Relaxed structures from a DFT study of Al on Si's site at the perfect 60° dislocation in Si (Fd-3m)

They can include metastable forms and reference structures, such as a clean host or a free molecule. Learned potentials proposed many of the starting structures, and made any amorphous part.

The defect in the dipole's cell (AlSi575, charge -1), relaxed in r2SCAN:
576
Lattice="18.2425 -18.9558 -1.0481 21.6862 18.9558 0.6063 0 0 15.3992" pbc="T T T"
Si 23.817 -0.4 -0.181
Si 25.949 0.465 -0.188
Si 17.625 -2.763 -0.063
Si 19.824 -16.2 0.009
Si 22.109 -15.402 0.022
Si 20.05 -6.723 0.049
Si 22.26 -5.924 0.046
Si 15.477 -3.599 0.006
Si 22.093 -3.558 -0.028
Si 24.295 -2.741 -0.013
Si 15.48 -15.434 0.065
Si 15.636 -13.083 0.134
Si 22.275 -13.033 0.07
Si 17.841 -12.251 0.087
Si 24.549 -12.269 0.111
Si 17.89 -9.892 0.105
Si 24.596 -9.874 0.107
Si 20.101 -9.086 0.08
Si 13.5 -6.835 0.144
Si 26.845 -6.644 0.117
Si 15.641 -5.952 0.085
Si 29.075 -3.293 0.141
Si 11.299 -3.181 0.14
Si 13.539 -9.153 0.173
Si 26.852 -9.071 0.165
Si 29.098 -5.752 0.175
Si 11.34 -9.883 0.341
Si 31.537 -2.637 0.341
Si 10.893 -0.933 0.329
Si 32.228 -0.327 0.442
Si 9.128 -6.144 0.481
Si 38.8 -0.424 0.513
Si 34.503 0.396 0.514
Si 6.913 -6.785 0.603
Si 9.145 -3.858 0.586
Si 34.947 2.731 0.727
Si 4.993 -2.747 0.755
Si 30.792 3.84 0.894
Si 33.023 6.767 0.878
Si 5.437 -0.411 0.968
Si 7.711 0.309 1.038
Si 1.149 0.412 0.974
Si 30.808 6.125 1.001
Si 29.045 0.911 1.144
Si 8.402 2.619 1.133
Si 28.596 9.865 1.14
Si 28.637 3.159 1.336
Si 10.843 3.289 1.341
Si 10.842 5.742 1.296
Si 26.436 6.817 1.337
Si 13.09 9.05 1.319
Si 26.397 9.135 1.308
Si 24.303 13.068 1.349
Si 17.675 5.912 1.433
Si 24.291 5.944 1.398
Si 13.097 6.628 1.364
Si 19.886 6.711 1.431
Si 19.835 9.074 1.401
Si 15.343 9.863 1.375
Si 22.046 9.88 1.376
Si 22.096 12.239 1.395
Si 15.388 12.26 1.368
Si 17.665 13.021 1.414
Si 24.46 15.42 1.418
Si 15.622 2.724 1.495
Si 22.306 2.75 1.543
Si 17.829 3.547 1.514
Si 24.452 3.594 1.479
Si 17.849 15.389 1.469
Si 20.129 16.187 1.48
Si 13.974 -0.459 1.673
Si 20.535 -0.412 1.727
Si 16.112 0.387 1.661
Si 22.711 0.407 1.733
Si 27.18 -0.293 1.751
Si 18.757 -15.399 1.945
Si 18.749 -3.569 1.881
Si 25.542 -3.494 1.94
Si 14.374 -2.81 1.924
Si 20.93 -2.761 1.871
Si 16.52 -16.238 1.969
Si 18.929 -13.039 2.001
Si 21.168 -12.237 1.996
Si 21.221 -9.869 2.005
Si 16.794 -9.1 2.036
Si 23.459 -9.078 2.021
Si 16.738 -6.746 2.011
Si 23.422 -6.697 1.984
Si 18.921 -5.93 1.966
Si 25.656 -5.88 2.02
Si 12.363 -3.91 2.045
Si 27.789 -2.61 2.006
Si 14.574 -12.264 2.067
Si 14.611 -9.928 2.095
Si 27.975 -9.918 2.11
Si 30.225 -6.615 2.13
Si 12.435 -6.192 2.121
Si 32.517 -5.878 2.242
Si 10.236 -9.165 2.305
Si 32.636 -3.49 2.278
Si 34.988 -2.762 2.347
Si 31.168 0.709 2.264
Si 10.23 -6.865 2.366
Si 35.5 -0.431 2.436
Si 8.127 -2.952 2.546
Si 37.77 0.38 2.455
Si 5.866 -5.964 2.551
Si 5.942 -3.637 2.647
Si 33.953 3.611 2.67
Si 10.847 -0.9 2.774
Si 31.748 2.934 2.76
Si 34.054 5.941 2.774
Si 2.193 -0.397 2.899
Si 4.481 0.406 2.937
Si 8.57 -0.67 2.958
Si 4.955 2.743 2.994
Si 29.714 6.826 2.976
Si 29.697 9.129 3.036
Si 7.301 3.466 3.059
Si 7.421 5.857 3.092
Si 27.548 6.046 3.242
Si 9.71 6.601 3.197
Si 11.964 9.905 3.22
Si 25.308 9.936 3.227
Si 12.15 2.623 3.322
Si 14.287 5.872 3.308
Si 16.521 6.692 3.346
Si 23.186 6.735 3.32
Si 16.481 9.073 3.309
Si 23.134 9.087 3.295
Si 18.72 9.86 3.327
Si 18.773 12.229 3.336
Si 25.345 12.262 3.259
Si 21.015 13.029 3.332
Si 25.555 2.799 3.416
Si 14.398 3.491 3.385
Si 21.171 3.56 3.447
Si 27.644 3.721 3.37
Si 21.004 5.918 3.363
Si 21.198 15.39 3.393
Si 23.44 16.22 3.374
Si 12.69 0.304 3.502
Si 18.989 2.749 3.461
Si 17.218 -0.425 3.628
Si 19.38 0.401 3.621
Si 23.924 -0.389 3.68
Si 26.093 0.489 3.68
Si 22.107 -3.552 3.813
Si 17.627 -2.769 3.794
Si 24.323 -2.739 3.835
Si 19.823 -16.197 3.859
Si 15.464 -15.434 3.901
Si 22.105 -15.394 3.87
Si 22.273 -13.028 3.919
Si 17.839 -12.253 3.935
Si 20.101 -9.085 3.929
Si 20.051 -6.719 3.896
Si 15.639 -5.959 3.941
Si 22.264 -5.921 3.896
Si 15.483 -3.604 3.85
Si 11.222 -3.001 3.855
Si 15.629 -13.079 3.972
Si 24.546 -12.264 3.958
Si 17.889 -9.892 3.953
Si 24.594 -9.871 3.956
Si 26.85 -9.072 4.015
Si 13.512 -6.875 4.048
Si 26.839 -6.646 3.97
Si 29.091 -5.76 4.031
Si 29.074 -3.309 3.979
Si 13.542 -9.186 4.053
Si 11.336 -9.908 4.197
Si 31.503 -2.642 4.19
Si 32.055 -0.304 4.208
Si 9.137 -6.099 4.318
Si 34.401 0.406 4.325
Si 6.923 -6.758 4.445
Si 9.137 -3.8 4.41
Si 38.807 -0.43 4.366
Si 5.021 -2.748 4.621
Si 34.921 2.732 4.561
Si 33.013 6.74 4.736
Si 1.135 0.418 4.817
Si 30.8 3.781 4.77
Si 5.54 -0.423 4.858
Si 30.799 6.08 4.863
Si 7.883 0.289 4.975
Si 8.435 2.626 4.993
Si 28.599 9.89 4.984
Si 26.424 6.857 5.132
Si 26.394 9.168 5.128
Si 10.859 3.298 5.2
Si 10.848 5.749 5.15
Si 24.292 5.948 5.237
Si 13.099 6.637 5.211
Si 13.087 9.064 5.166
Si 15.344 9.863 5.226
Si 22.048 9.879 5.229
Si 22.099 12.239 5.248
Si 15.389 12.257 5.225
Si 24.31 13.064 5.21
Si 15.612 2.72 5.342
Si 28.714 2.981 5.325
Si 24.442 3.596 5.323
Si 17.673 5.908 5.285
Si 19.885 6.707 5.285
Si 19.836 9.072 5.253
Si 17.665 13.017 5.264
Si 17.835 15.383 5.313
Si 24.481 15.418 5.281
Si 20.119 16.184 5.324
Si 22.298 2.754 5.383
Si 17.826 3.54 5.366
Si 13.843 -0.505 5.497
Si 16.009 0.373 5.497
Si 22.709 0.411 5.546
Si 20.546 -0.413 5.553
Si 18.754 -3.573 5.729
Si 20.933 -2.762 5.713
Si 27.241 -0.319 5.677
Si 16.505 -16.234 5.811
Si 18.749 -15.403 5.793
Si 21.165 -12.241 5.847
Si 23.417 -6.702 5.836
Si 18.929 -5.931 5.817
Si 12.291 -3.741 5.809
Si 25.537 -3.503 5.795
Si 14.376 -2.813 5.763
Si 18.925 -13.042 5.851
Si 14.592 -12.278 5.922
Si 21.218 -9.872 5.856
Si 16.8 -9.098 5.886
Si 23.456 -9.083 5.873
Si 16.746 -6.743 5.861
Si 12.387 -6.066 5.938
Si 25.652 -5.887 5.877
Si 27.791 -2.641 5.851
Si 14.628 -9.952 5.954
Si 27.975 -9.913 5.962
Si 30.224 -6.607 5.991
Si 10.239 -9.147 6.145
Si 32.516 -5.867 6.093
Si 32.634 -3.475 6.131
Si 10.221 -6.845 6.205
Si 34.986 -2.757 6.191
Si 35.459 -0.419 6.249
Si 31.366 0.652 6.226
Si 37.749 0.384 6.286
Si 5.883 -5.959 6.407
Si 8.189 -2.952 6.42
Si 29.087 0.881 6.41
Si 5.986 -3.629 6.512
Si 33.997 3.62 6.535
Si 31.809 2.935 6.635
Si 34.071 5.946 6.63
Si 2.174 -0.393 6.727
Si 4.442 0.417 6.745
Si 4.954 2.749 6.835
Si 29.706 6.847 6.815
Si 8.771 -0.728 6.916
Si 7.301 3.481 6.9
Si 7.42 5.868 6.938
Si 29.7 9.147 6.877
Si 9.71 6.608 7.046
Si 27.571 3.89 7.135
Si 27.501 6.173 7.059
Si 23.141 9.085 7.146
Si 11.964 9.91 7.072
Si 25.326 9.911 7.087
Si 25.363 12.248 7.115
Si 12.153 2.592 7.18
Si 25.55 2.805 7.247
Si 14.395 3.48 7.236
Si 14.284 5.864 7.155
Si 21.013 5.915 7.214
Si 16.517 6.687 7.196
Si 23.198 6.732 7.17
Si 16.479 9.068 7.159
Si 18.717 9.857 7.176
Si 18.77 12.225 7.186
Si 21.01 13.027 7.18
Si 21.191 15.387 7.234
Si 23.425 16.225 7.211
Si 18.995 2.747 7.311
Si 21.179 3.555 7.3
Si 17.22 -0.421 7.444
Si 12.753 0.277 7.425
Si 23.815 -0.4 7.511
Si 19.395 0.399 7.452
Si 25.947 0.463 7.494
Si 17.625 -2.763 7.637
Si 19.824 -16.201 7.707
Si 22.109 -15.402 7.72
Si 20.049 -6.723 7.749
Si 22.26 -5.925 7.748
Si 15.477 -3.599 7.705
Si 22.093 -3.559 7.656
Si 24.294 -2.741 7.678
Si 15.479 -15.434 7.765
Si 15.635 -13.083 7.833
Si 22.275 -13.033 7.77
Si 17.841 -12.252 7.787
Si 24.548 -12.269 7.811
Si 17.89 -9.892 7.804
Si 24.596 -9.874 7.808
Si 20.1 -9.086 7.78
Si 13.5 -6.835 7.843
Si 26.843 -6.644 7.825
Si 15.641 -5.952 7.785
Si 29.067 -3.291 7.835
Si 11.299 -3.181 7.842
Si 13.539 -9.152 7.873
Si 26.851 -9.071 7.868
Si 29.095 -5.752 7.897
Si 11.34 -9.883 8.041
Si 10.894 -0.933 8.03
Si 31.531 -2.638 8.063
Si 32.224 -0.327 8.148
Si 9.128 -6.144 8.181
Si 38.8 -0.425 8.208
Si 34.5 0.395 8.218
Si 6.913 -6.785 8.303
Si 9.145 -3.859 8.287
Si 34.946 2.731 8.428
Si 4.993 -2.747 8.454
Si 30.792 3.842 8.596
Si 33.023 6.768 8.578
Si 5.437 -0.412 8.667
Si 7.712 0.309 8.737
Si 1.149 0.412 8.67
Si 30.808 6.127 8.7
Si 8.402 2.619 8.832
Si 28.596 9.865 8.84
Si 29.036 0.91 8.857
Si 28.638 3.16 9.038
Si 10.843 3.289 9.04
Si 10.842 5.742 8.995
Si 26.436 6.817 9.037
Si 13.09 9.049 9.009
Si 26.397 9.135 9.008
Si 24.303 13.068 9.048
Si 17.676 5.912 9.132
Si 24.294 5.937 9.096
Si 13.097 6.627 9.055
Si 19.887 6.71 9.131
Si 19.835 9.073 9.101
Si 15.343 9.864 9.073
Si 22.047 9.879 9.076
Si 22.096 12.238 9.095
Si 15.387 12.261 9.076
Si 17.665 13.021 9.111
Si 24.461 15.419 9.117
Si 15.623 2.723 9.194
Si 22.308 2.748 9.241
Si 17.83 3.546 9.214
Si 24.457 3.585 9.175
Si 17.848 15.389 9.155
Si 20.129 16.188 9.169
Si 13.976 -0.459 9.373
Si 20.537 -0.413 9.424
Si 27.152 -0.284 9.427
Si 16.114 0.386 9.361
Si 22.713 0.406 9.432
Si 18.758 -15.4 9.644
Si 18.755 -3.568 9.578
Si 25.531 -3.485 9.62
Si 14.376 -2.81 9.625
Si 20.938 -2.761 9.567
Si 16.523 -16.238 9.667
Si 18.93 -13.039 9.7
Si 21.168 -12.238 9.695
Si 21.221 -9.87 9.704
Si 16.795 -9.099 9.735
Si 23.458 -9.079 9.723
Si 16.739 -6.745 9.71
Si 23.426 -6.697 9.685
Si 18.923 -5.929 9.666
Si 25.659 -5.876 9.728
Si 12.364 -3.909 9.745
Si 27.739 -2.571 9.667
Si 14.575 -12.264 9.766
Si 14.612 -9.927 9.794
Si 27.976 -9.923 9.811
Si 30.227 -6.642 9.843
Si 12.435 -6.192 9.821
Si 32.514 -5.873 9.947
Si 10.236 -9.165 10.004
Si 32.667 -3.481 9.993
Si 35.006 -2.765 10.035
Si 31.168 0.704 9.976
Si 10.23 -6.865 10.066
Si 35.51 -0.43 10.135
Si 8.127 -2.952 10.246
Si 37.776 0.38 10.151
Si 5.865 -5.964 10.251
Si 5.94 -3.637 10.348
Si 33.953 3.611 10.371
Si 10.848 -0.9 10.475
Si 31.748 2.932 10.46
Si 34.055 5.941 10.474
Si 2.192 -0.398 10.597
Si 4.48 0.405 10.635
Si 8.57 -0.67 10.658
Si 4.954 2.742 10.693
Si 29.714 6.826 10.676
Si 29.697 9.128 10.736
Si 7.3 3.464 10.758
Si 7.42 5.855 10.792
Si 27.548 6.046 10.943
Si 9.709 6.598 10.896
Si 11.971 9.891 10.91
Si 25.308 9.936 10.927
Si 12.15 2.623 11.021
Si 14.287 5.874 11.005
Si 16.52 6.692 11.044
Si 23.189 6.73 11.019
Si 16.48 9.073 11.009
Si 23.135 9.084 10.995
Si 18.72 9.861 11.025
Si 18.773 12.23 11.035
Si 25.345 12.262 10.959
Si 21.014 13.03 11.03
Si 25.554 2.794 11.118
Si 14.398 3.492 11.083
Si 21.174 3.559 11.146
Si 27.642 3.72 11.07
Si 21.005 5.917 11.063
Si 21.194 15.39 11.088
Si 23.437 16.22 11.07
Si 12.691 0.304 11.201
Si 18.992 2.747 11.161
Si 17.222 -0.425 11.329
Si 19.385 0.4 11.321
Si 23.923 -0.391 11.38
Si 26.09 0.487 11.382
Si 22.112 -3.551 11.513
Si 17.634 -2.768 11.494
Si 24.327 -2.739 11.534
Si 19.822 -16.199 11.558
Si 15.472 -15.427 11.601
Si 22.103 -15.397 11.57
Si 22.27 -13.033 11.619
Si 17.842 -12.25 11.634
Si 20.102 -9.084 11.628
Si 20.053 -6.718 11.595
Si 15.641 -5.958 11.64
Si 22.266 -5.92 11.595
Si 15.488 -3.603 11.55
Si 11.222 -3.001 11.555
Si 15.633 -13.075 11.671
Si 24.541 -12.272 11.657
Si 17.891 -9.89 11.653
Si 24.59 -9.883 11.655
Si 26.839 -9.083 11.715
Si 13.513 -6.875 11.748
Si 26.851 -6.667 11.67
Si 29.096 -5.799 11.733
Al 29.104 -3.278 11.669
Si 13.543 -9.185 11.752
Si 11.337 -9.908 11.896
Si 31.571 -2.612 11.904
Si 32.107 -0.297 11.911
Si 9.137 -6.099 12.018
Si 34.426 0.424 12.026
Si 6.923 -6.758 12.145
Si 9.137 -3.8 12.11
Si 38.809 -0.43 12.065
Si 5.017 -2.748 12.321
Si 34.934 2.742 12.261
Si 33.013 6.74 12.436
Si 1.135 0.417 12.516
Si 30.8 3.781 12.47
Si 5.538 -0.423 12.558
Si 30.8 6.079 12.562
Si 7.881 0.289 12.675
Si 8.434 2.625 12.692
Si 28.599 9.89 12.684
Si 10.848 5.748 12.849
Si 26.424 6.857 12.832
Si 26.393 9.168 12.828
Si 10.858 3.297 12.899
Si 24.293 5.946 12.939
Si 13.1 6.635 12.91
Si 13.088 9.059 12.865
Si 15.343 9.862 12.925
Si 22.047 9.879 12.927
Si 22.097 12.24 12.947
Si 15.391 12.256 12.924
Si 24.308 13.064 12.91
Si 15.612 2.723 13.042
Si 28.715 2.977 13.023
Si 24.445 3.592 13.028
Si 17.672 5.908 12.984
Si 19.885 6.708 12.984
Si 19.835 9.073 12.952
Si 17.666 13.017 12.963
Si 17.841 15.384 13.012
Si 24.476 15.419 12.981
Si 20.122 16.184 13.023
Si 22.299 2.754 13.084
Si 17.827 3.541 13.065
Si 13.844 -0.504 13.196
Si 16.01 0.375 13.196
Si 22.713 0.411 13.248
Si 20.55 -0.414 13.256
Si 18.76 -3.571 13.431
Si 20.942 -2.761 13.417
Si 27.222 -0.319 13.399
Si 16.508 -16.233 13.512
Si 18.751 -15.403 13.494
Si 21.165 -12.241 13.547
Si 23.422 -6.702 13.534
Si 18.931 -5.93 13.516
Si 12.293 -3.741 13.508
Si 25.53 -3.498 13.512
Si 14.378 -2.813 13.462
Si 18.925 -13.042 13.551
Si 14.593 -12.277 13.622
Si 21.218 -9.872 13.555
Si 16.801 -9.097 13.586
Si 23.456 -9.084 13.571
Si 16.748 -6.742 13.561
Si 12.387 -6.066 13.637
Si 25.656 -5.886 13.567
Si 27.75 -2.621 13.589
Si 14.629 -9.951 13.654
Si 27.976 -9.918 13.659
Si 30.228 -6.634 13.676
Si 10.239 -9.147 13.844
Si 32.515 -5.864 13.788
Si 32.675 -3.468 13.823
Si 10.221 -6.845 13.904
Si 35.007 -2.759 13.902
Si 35.472 -0.418 13.949
Si 31.373 0.651 13.917
Si 37.756 0.384 13.988
Si 5.882 -5.959 14.107
Si 8.187 -2.952 14.119
Si 29.088 0.872 14.096
Si 5.984 -3.629 14.212
Si 33.998 3.621 14.234
Si 31.811 2.932 14.334
Si 34.072 5.947 14.33
Si 2.172 -0.394 14.428
Si 4.441 0.417 14.446
Si 4.953 2.748 14.535
Si 29.706 6.846 14.515
Si 8.77 -0.728 14.615
Si 7.3 3.479 14.6
Si 7.419 5.865 14.637
Si 29.7 9.146 14.576
Si 9.709 6.605 14.746
Si 27.57 3.889 14.832
Si 27.501 6.171 14.758
Si 23.14 9.087 14.845
Si 11.971 9.898 14.78
Si 25.325 9.911 14.786
Si 25.362 12.248 14.815
Si 12.152 2.592 14.88
Si 14.394 3.482 14.936
Si 14.283 5.867 14.858
Si 21.013 5.916 14.914
Si 16.516 6.688 14.895
Si 23.197 6.734 14.869
Si 16.478 9.068 14.859
Si 18.716 9.859 14.876
Si 18.77 12.227 14.886
Si 21.009 13.027 14.881
Si 21.186 15.387 14.938
Si 23.422 16.225 14.914
Si 18.995 2.748 15.011
Si 25.548 2.807 14.96
Si 21.178 3.556 15
Si 17.22 -0.42 15.144
Si 12.753 0.278 15.124
Si 19.395 0.4 15.152
